r2SCAN+rVV10 predicts that tBuNH2 adsorbed on α-quartz SiO2(0001) with 9.7 geminal silanols per nm² (coverage 0.70 per nm², intact) (remark: this method missed its lab check) has an adsorption energy (negative if bound) of -0.84 eV.